Simulation summary

## Ti8Fe2ZnCd in I4/mmm
r²SCAN+rVV10 results
mean density of states in a window of roughly ±0.4 eV centred on EF: 0.697 states/eV per atom

## AgAl2CuS4 in I-42m
PET-OMAD-S (machine-learned potential) results
elastic constant C44: 34.97 GPa
νH: 0.354
aggregate compressional wave velocity VP: 5.488 km s⁻¹
transverse sound velocity vt of the polycrystalline aggregate: 2.611 km s⁻¹
Debye temperature from elastic constants: 326.1 K